When LiPbBr3 (space group P2_1/m) is calculated with r2SCAN+rVV10, the V/N is 30.7 Å3/atom.

When Sc2N (space group R-3m) is calculated with rVV10 (remark: without LO-TO splitting), the ω_max(Γ) is 444 cm-1.